Calculated properties

Formula; Symmetry; System; Functional; d_min(Al–Al) [Å]; Smallest separation between any aluminum atom and its nearest cobalt neighbour [Å]; d_min(Co–Co) [Å]
CoAl; Pm-3m; random distribution of Co on the Al sublattice, 2.8 per 100 lattice sites, or 6% of the Al sites, begun with parallel moments; DFT (PBEsol); 2.80; 2.40; 2.38